DFT results

strontium manganese oxide SrMn2O3 (Cmmm)
functional: CHGNet 0.3.0 (machine-learned potential)
cell volume per atom: 15.1 A^3/atom